First-principles data

According to r2SCAN+rVV10, Ni26Bi15S16 [P1] has a modulus of rigidity of 21 GPa and a Young modulus of 57 GPa.